First-principles data

Crystal	Symmetry	Case	Method	Result
Br6Li2Pd	P-31m	neutral Br-site vacancy, 27-atom host supercell, chemical potentials taken from the elemental phases	r2SCAN+rVV10	energy of formation 1.33 eV
Ga2N8Si3Zn3	Cmm2	-	DFT-r2SCAN	calculated largest spacing between adjacent energy levels near the Fermi level 0.804 eV; calculated energy of the lowest unoccupied state relative to the highest occupied state 0.804 eV
BiLaSbY	R3m	As-on-Sb substitution, on 1 of 7 sublattice sites	DFT-PBEsol	D(E) averaged from about 0.4 eV below to about 0.4 eV above EF 0.204 states/eV per atom
Pd5GaP	P4/mmm	Al substituting for Ga, 1 in 4	DFT-r2SCAN	D(E) averaged from about 0.4 eV below to about 0.4 eV above EF 0.174 states/eV per atom